Simulation summary

Q: What does a collision-limit estimate on ωB97M(2)//PBE0-D3(BJ) give for the gas-phase reaction Mo(CO)5(NCMe) → Mo(CO)5 + MeCN (NCMe: acetonitrile) (remark: not checked against measurements)?
A: The maximum possible log10 k∞ at 200 °C, k∞ in s⁻¹ is 3.3, the maximum possible log10 k∞ at 300 °C, k∞ in s⁻¹ is 5.8 and the maximum possible log10 k∞ at 400 °C, k∞ in s⁻¹ is 7.6.